According to rev-vdW-DF2, SiMe2(NMe2)2 adsorbed on bare Mo(110) (molecular adsorbate, areal density 0.89 nm⁻²) (remark: the same calculation in r2SCAN+rVV10 missed its lab check; at best metastable, as a reacted form is lower in r2SCAN+rVV10) has an adsorption energy (negative if bound) of -1.55 eV.
At the rev-vdW-DF2 level, MoO2I2 adsorbed on Si-terminated tetragonal MoSi2(112) (remark: this method missed its lab check; the surface itself rearranges; some starts fell apart, so it may be short-lived) shows an adsorption energy (negative if bound) of -3.28 eV and a formation energy (against Mo(s), HI(g), H2O(g) and H2(g)) of -3.86 eV.
At the RPBE-D3//r2SCAN+rVV10 level, B2H6 on the fluorinated (001) surface of monoclinic HfO2 carrying 7.6 bridging F atoms per nm² (molecular adsorbate, areal density 0.95 nm⁻²) (remark: not checked against measurements; one of several forms of this termination; the surface is metastable, as it has a lower form; at best metastable, as a reacted form is lower in r2SCAN+rVV10) shows an adsorption energy (negative if bound) of -0.43 eV.
According to rev-vdW-DF2, benzaldehyde adsorbed on bare TiN(100) (molecular adsorbate, areal density 0.86 nm⁻²) (remark: the same calculation in r2SCAN+rVV10 missed its lab check) has an adsorption energy (negative if bound) of -1.87 eV.
At the ωB97M-V//r2SCAN+rVV10 level, HCl adsorbed on Si(110), with one H on each top Si atom (coverage 0.80 per nm², intact) (remark: not checked against measurements) shows an adsorption energy (negative if bound) of -0.14 eV.
According to RPBE-D3//r2SCAN+rVV10, Ta(NMe2)5 adsorbed on amorphous Si3N4 with 4.3 NH2 and 4.3 NH per nm² (molecular adsorbate, areal density 0.86 nm⁻²) (remark: not checked against measurements; one small patch, and a learned potential made the glass; the surface is metastable, as it has a lower form) has an adsorption energy (negative if bound) of -1.04 eV.
At the HSE06-D3//r2SCAN+rVV10 level, GeH4 on the (101) face of low-cristobalite SiO2 bearing 4.9 single silanol groups per nm² (molecular adsorbate, areal density 0.61 nm⁻²) (remark: the same calculation in r2SCAN+rVV10 missed its lab check) shows an adsorption energy (negative if bound) of -0.28 eV.
At the RPBE-D3//r2SCAN+rVV10 level, CO/GaN(0001) with OH and H2O on the top-layer Ga atoms in a 3:1 ratio (molecular adsorbate, areal density 0.95 nm⁻²) (remark: not checked against measurements; the slab has an unscreened polarization field; the surface is metastable, as it has a lower form; at best metastable, as a reacted form is lower in r2SCAN+rVV10) shows an adsorption energy (negative if bound) of -0.18 eV.
According to vdW-DF2, adsorbed CF3 on clean RuAl(110) (molecular adsorbate, areal density 1.00 nm⁻²) (remark: the same calculation in r2SCAN+rVV10 missed its lab check; at best metastable, as a reacted form is lower in r2SCAN+rVV10) has an adsorption energy (negative if bound) of -2.07 eV.
At the rev-vdW-DF2 level, O2 adsorbed on the Ir (211) facet (remark: this method missed its lab check) shows an adsorption energy (negative if bound) of -2.56 eV and a formation energy (against H2O(g) and H2(g)) of 2.29 eV.
At the optB88-vdW//rev-vdW-DF2 level, Al(CH3)Cl2 adsorbed on the Cu (111) facet (remark: the same calculation in rev-vdW-DF2 missed its lab check) shows an adsorption energy (negative if bound) of -1.25 eV and a formation energy (against Al(s), CH4(g), HCl(g) and H2(g)) of -3.03 eV.
At the rev-vdW-DF2//r2SCAN+rVV10 level, trisilylamine adsorbed on fluorinated α-Al2O3(0001), with 15.3 bridging F per nm² (molecular adsorbate, areal density 0.73 nm⁻²) (remark: not checked against measurements) shows an adsorption energy (negative if bound) of -0.36 eV.
According to RPBE-D3//r2SCAN+rVV10, CH2 on 2×1-reconstructed Si0.5Ge0.5(100) with both atoms of each dimer capped by one H (molecular adsorbate, areal density 0.82 nm⁻²) (remark: not checked against measurements; one random arrangement of the alloy; at best metastable, as a reacted form is lower in r2SCAN+rVV10; a bond of the surface opens) has an adsorption energy (negative if bound) of -3.80 eV.
At the rev-vdW-DF2//r2SCAN+rVV10 level, SiH2(NHtBu)2 adsorbed on bare AlN(10-10) (molecular adsorbate, areal density 0.59 nm⁻²) (remark: not checked against measurements; partly dissociated, with a bond stretched by over 18%) shows an adsorption energy (negative if bound) of -4.16 eV.
According to rev-vdW-DF2, BH2N(C(CH3)(NCH3))(CH3) adsorbed on the Ru(10-11) surface (remark: this method missed its lab check) has an adsorption energy (negative if bound) of -3.79 eV and a formation energy (against BH3(g), NH3(g), CH4(g) and H2(g)) of -0.70 eV.
According to optB88-vdW//rev-vdW-DF2, AlH3(N(CH3)3)/Al3Ti(110) (Al-terminated) (remark: the same calculation in rev-vdW-DF2 missed its lab check) has an adsorption energy (negative if bound) of -1.39 eV and a formation energy (against Al(s), CH4(g), NH3(g) and H2(g)) of 1.00 eV.
According to HSE06-D3//r2SCAN+rVV10, adsorbed CH4 on clean Cu2O(111) (molecular adsorbate, areal density 0.81 nm⁻²) (remark: distant slab atoms move, so it may depend on the cell's size; the surface is metastable, as it has a lower form) has an adsorption energy (negative if bound) of -0.39 eV.
At the RPBE-D3//r2SCAN+rVV10 level, H2O on clean anatase TiO2(101) (molecular adsorbate, areal density 0.86 nm⁻²) shows an adsorption energy (negative if bound) of -0.85 eV.
At the r2SCAN+rVV10 in VASP level, tBuNH2 adsorbed on bare W(110) (molecular adsorbate, areal density 0.88 nm⁻²) (remark: this method missed its lab check) shows an adsorption energy (negative if bound) of -1.61 eV.
At the RPBE level, methanol on the bare RuO2(110) surface (molecular adsorbate, areal density 0.85 nm⁻²) (remark: the same calculation in r2SCAN+rVV10 missed its lab check; the slab's magnetism is unchecked) shows an adsorption energy (negative if bound) of -0.77 eV.
According to RPBE//rev-vdW-DF2, H2 adsorbed on Mo/N-terminated β-Mo2N(001) (remark: the same calculation in rev-vdW-DF2 missed its lab check) has an adsorption energy (negative if bound) of -0.33 eV.
According to rev-vdW-DF2, Al(CH3)3 adsorbed on Al/Sc-terminated Al3Sc(111) precovered with 2.5 acac per nm² (2.03 nm² cell, acac: acetylacetonate) (remark: this method missed its lab check on clean surfaces; the layer rearranges into a higher form than its reference, and a lower one may exist) has an adsorption energy (negative if bound) of -0.89 eV.
According to rev-vdW-DF2//r2SCAN+rVV10, MeOH adsorbed on bare monoclinic ZrO2(-111) (coverage 0.75 per nm², intact) has an adsorption energy (negative if bound) of -1.28 eV.
According to ωB97M-V//r2SCAN+rVV10, Sn(NMe2)4 adsorbed on bare rutile SnO2(110) (molecular adsorbate, areal density 0.78 nm⁻²) (remark: not checked against measurements; depends on the slab's thickness) has an adsorption energy (negative if bound) of -3.44 eV.